indium gallium oxide (amorphous, 1 In per 2 Ga), O atom (bonded to 2 In and 1 Ga; 1.64 Å from the defect) at an O vacancy holding two H (charge +2; as one H on metal and a hydroxyl; the missing O was bonded to 1 In and 2 Ga; nearest metals Ga at 1.9 Å, In at 2.2 Å, Ga at 2.5 Å, Ga at 2.8 Å and Ga at 3.6 Å) by DFT-r2SCAN (remark: such values missed their lab check; a learned potential made the glass) → nuclear quadrupole coupling constant C_Q of ¹⁷O -3.32 MHz, EFG asymmetry parameter η 0.77
polar o-ZrO2 co-doped on the cation sublattice with Mg (6.25%) and Ta (12.5%), stress-free, one quasi-random Zr26Ta4Mg2O64 cell, lowest unconstrained path found for polarization reversal in 32 formula units by r2SCAN+rVV10 → volume per cation at the transition state 33.36 Å^3, calculated energy band gap (at the transition state) 4.07 eV